DFT results

Q: What does HSE06 give for the Zr_i defect in ordered Hf0.25Zr0.75O2 (space group No. 1) (remark: further charges may be stable)?
A: The (4+/2+) transition level above the valence band is 3.54 eV, the (4+/2+) transition level below the conduction band is 2.02 eV, the (2+/+) double donor level above the valence band is 3.81 eV, the (2+/+) double donor level below the conduction band is 1.75 eV, the (+/0) donor level above the valence band is 4.08 eV and the (+/0) donor level below the conduction band is 1.48 eV.